| Compound | System | Functional | Remark | Result |
|---|---|---|---|---|
| a-SiO2 surface at a coverage of 4.1 OH/nm² | band of the antisymmetric Si-O stretch of O bonded to two Si (mixed with the Si-O stretch of OH bonded to Si; bend of OH bonded to Si; the lower in wavenumber of 2 such; 2 modes per cell) at the reacting site after the step O-H* + O-Si(nPr)Cl2* → (O)2Si(nPr)Cl* + HCl (earlier: Si(nPr)Cl3 binds at O-H and loses Cl as HCl), lateral cell size 1.5 nm² | PBEsol | one small patch, and a learned potential made the glass; the product may have lower forms | avg. bond length (stretching bonds) 1.665 Å |
| a-SnO2 with interstitial H | site average | HSE06 | a learned potential made the glass; not checked against measurements; some of its traps are shallow in r2SCAN, and may ionise in a larger cell | ΔE(hydride → OH beside 2 trapped e⁻, q = -1) -1.30 eV |